Simulation summary

Formula & Case & Method & Result \\
\hline
first intermediate in the aqueous cleavage of the Si-Ge bond of SiH(SiH3)2-GeH3 (a cluster model of SiGe) by F⁻ & 3 further explicit waters, etchant at 1 mol/L, associative path; at this point: adduct & B3LYP-D4/C-PCM & silicon–germanium separation along the bond to the leaving group 2.536 Å; Si-F bond length (entering group) 1.952 Å; ∠(new ligand–central atom–leaving group) 176 ° \\
second intermediate in the aqueous cleavage of the Si-Ge bond of Si(OH)3-GeH3 (a cluster model of SiGe) by water & 3 further explicit waters, in pure water, associative path; at this point: with the bond broken and a new group on the center & B3LYP-D4/C-PCM & silicon–germanium separation along the bond to the leaving group 4.192 Å \\
third transition state in the aqueous oxidation of the Si-Ge bond of SiH2(OH)-Ge(GeH3)3 (a cluster model of SiGe) by H2O2 & 3 further explicit waters, etchant at 1 mol/L, multistep oxidation; at this point: Ge-O forms, Si-Ge breaks, O-O breaks and H transfer & B3LYP-D4/C-PCM & silicon–germanium separation along the bond to the leaving group 2.522 Å; modulus of the imaginary frequency ω_i 414 1/cm \\
first activated complex formed when an aqueous HF2⁻ ion breaks the silicon–germanium bond of the SiGe model compound SiH(OH)2-GeH3 & 3 further explicit waters, etchant at 1 mol/L, associative path; at this point: Si-F forms & B3LYP-D4/C-PCM & silicon–germanium separation along the bond to the leaving group 2.387 Å; modulus of the imaginary frequency ω_i 83 1/cm; Si-F distance (forming bond) 2.311 Å; ∠(forming bond, bond to LG) 78 ° \\
first TS on the Si–Ge cleavage pathway for water attack on the SiGe model cluster SiH2(OH)-GeH3 in aqueous solution & 3 further explicit waters, in pure water, associative path; at this point: Si-O forms and 2 H transfers & B3LYP-D4/C-PCM & silicon–germanium separation along the bond to the leaving group 2.631 Å; modulus of the imaginary frequency ω_i 292 1/cm; Si-O distance (forming bond) 1.778 Å; ∠(forming bond, bond to LG) 176 ° \\
the intermediate in the aqueous cleavage of the Si-Ge bond of SiH2(GeH3)-GeH3 (a cluster model of SiGe) by water (helped by NH3) & 3 further explicit waters, etchant at 1 mol/L, direct path with no adduct; at this point: with the bond broken and a new group on the center & B3LYP-D4/C-PCM & silicon–germanium separation along the bond to the leaving group 4.166 Å; Si-O bond length (entering group) 1.668 Å; ∠(new ligand–central atom–leaving group) 48 ° \\
intermediate in the aqueous cleavage of the Si-Ge bond of Si(SiH3)2(OH)-GeH3 (a cluster model of SiGe) by water & 3 further explicit waters, in pure water, direct path with no adduct; at this point: with the bond broken and a new group on the center & B3LYP-D4/C-PCM & silicon–germanium separation along the bond to the leaving group 4.180 Å \\
the third intermediate in the aqueous cleavage of the Si-Ge bond of Si(OSiH3)(GeH3)2-GeH3 (a cluster model of SiGe under its native oxide) by HF2⁻ & 3 further explicit waters, etchant at 1 mol/L, associative path; at this point: with the bond broken and a new group on the center & B3LYP-D4/C-PCM & silicon–germanium separation along the bond to the leaving group 5.162 Å \\